First-principles data

crystal & case & theory & remark & energy of adsorption before reaction (negative = favourable) [eV] & reaction energy from separated reactants to product [eV] \\
\hline
amorphous SiO2 with 4.1 F per nm² & etch step (*O)2SiF2 + HCl(g) → (*O)SiClF2 + *OH (HCl breaking the Si-O back bond; once the site has reacted with 1 HF), at the Si that starts bonded to F at 1.56, F at 1.57, O at 1.60 and O at 1.60 Å, whose 1.60 Å bond breaks, 1.45 nm² cell & HSE06-D3(BJ)//r2SCAN+rVV10 with a ωB97M-V cluster correction & not checked against measurements; one patch of a glass that a learned potential made; one site of one small amorphous model; the surface is metastable, as it has a lower form & -0.26 & 0.18 \\